With OFR2, we obtain for Ni$_{2}$BC [Cc] (remark: doubtful: it includes the strain energy of another functional's geometry) a heat of formation of 0.2 eV/atom.

Calculations on Ti$_{3}$TaCo$_{4}$Al$_{4}$ [Pmm2] with OFR2 (remark: doubtful: it includes the strain energy of another functional's geometry) yield a heat of formation of -0.3 eV/atom.

Calculations on Sn$_{2}$WMoS$_{8}$ [P3m1] (-1% [1-100] uniaxial strain) with DFT (LDA) yield a calculated E$_{gap}$ of 0.0 eV.

With DFT (r2SCAN), we obtain for HfCdGa$_{2}$ [P4/mmm] (remark: without LO-TO splitting) a top zone-centre optical mode of 194 1/cm.

Calculations on In$_{4}$SnSe$_{8}$ [R3m] (+3% [1-100] uniaxial strain) with DFT (r2SCAN) yield a ⟨ε$_{⊥}$⟩ of -0.968 %.

With DFT (r2SCAN), we obtain for CaInSn4 [Immm] (on the lattice of SrInSn4) an avg. NN distance r$_{NN}$ of 3.136 Å and a mean bond length between the Ca site and its 14 nearest neighbours of 3.674 Å.

Calculations on Ti4CoAg3 [P4/mmm] with DFT (r2SCAN) yield a ρ of 7.362 g/cm^3, an avg. NN distance r$_{NN}$ of 2.769 Å, an a-axis length of 2.912 Å, a cell length c of 15.27 Å and a mean bond length between the Ag site and its 14 nearest neighbours of 3.045 Å.

With SevenNet-l3i5+D3(BJ) (machine-learned potential), we obtain for CaAsO$_{3}$ [R-3] a heat of formation of -2.0 eV/atom.